Calculated properties

trigonal WSTe (P-3m1), +1.6% biaxial strain in the (0001) plane; rev-vdW-DF2; volume: 22.2 Å³ per atom
ScPS2Se2 (C2); DFT-r2SCAN; formation energy: -0.91 eV per atom